CaSb2F12 in No. 2 | HSE06+D3 | calculated least direct gap 7.63 eV | calculated band gap with spin-orbit coupling 7.63 eV | density 3.77 g/cm³ | energy above competing phases -84 meV/atom
ZnAg2SiTeS3 in No. 1 | HSE06 | calculated least direct gap 2.43 eV | calculated band gap with spin-orbit coupling 2.31 eV
SmBi3O6 in Ia-3 | HSE06 (remark: 4f levels left out) | calculated least direct gap 3.73 eV | calculated band gap with spin-orbit coupling 3.28 eV
GaCd2CuS4 in No. 8 | HSE06 | calculated least direct gap 1.14 eV | calculated band gap with spin-orbit coupling 1.13 eV
ErNaP2S6 in No. 2 | HSE06 (remark: 4f levels left out) | calculated least direct gap 3.62 eV | calculated band gap with spin-orbit coupling 3.56 eV
Cu3AsSe2S2 in No. 5 | HSE06 | calculated least direct gap 0.37 eV | calculated band gap with spin-orbit coupling 0.23 eV
Mn2Na3SbO6 in No. 12 | HSE06 | calculated least direct gap 2.69 eV
Zn2HgSe2S in No. 36 | HSE06 | calculated least direct gap 1.72 eV